Simulation summary

With ωB97X-D3(BJ), we obtain for gaseous i-C4H10 (name: isobutane) a C-H bond length of 1.102 Å and a C-C bond length of 1.531 Å. With ωB97X-D3(BJ), we obtain for gaseous Cp⁻ (singlet, anion of: cyclopentadienyl radical) a C-H bond length of 1.086 Å and a C-C bond length of 1.411 Å.